Calculated properties

Q: What does r²SCAN+rVV10 with HSE06 band edges give for the Bi<sub>2</sub>O<sub>2</sub>Te(101)/InSe(0001) (P-6m2) heterojunction?
A: The E<sub>v</sub>(Bi<sub>2</sub>O<sub>2</sub>Te) - E<sub>v</sub>(InSe) is 1.04 eV.

Task: estimate the r²SCAN+rVV10 with HSE06 band edges result for R-3m CsICl2(01-12) on P6322 CaTa4O11(10-12).
Answer: E<sub>v</sub>(CsICl<sub>2</sub>) - E<sub>v</sub>(CaTa<sub>4</sub>O<sub>11</sub>) 0.85 eV and E<sub>c</sub>(CsICl<sub>2</sub>) - E<sub>c</sub>(CaTa<sub>4</sub>O<sub>11</sub>) -0.90 eV

Q: What does HSE give for the AgAlSe<sub>2</sub>(101)/MgGeAs<sub>2</sub>(101) heterojunction, fit 2 (remark: this method missed its lab check)?
A: The E<sub>v</sub>(AgAlSe<sub>2</sub>) - E<sub>v</sub>(MgGeAs<sub>2</sub>) is -0.82 eV and the E<sub>c</sub>(AgAlSe<sub>2</sub>) - E<sub>c</sub>(MgGeAs<sub>2</sub>) is -0.04 eV.

Q: What does HSE give for the ZnSiAs<sub>2</sub>(110)/InGaP<sub>2</sub>(100) [zincblende (110)] heterojunction (remark: not checked against measurements)?
A: The E<sub>v</sub>(ZnSiAs<sub>2</sub>) - E<sub>v</sub>(InGaP<sub>2</sub>) is 0.24 eV and the E<sub>c</sub>(ZnSiAs<sub>2</sub>) - E<sub>c</sub>(InGaP<sub>2</sub>) is 0.14 eV.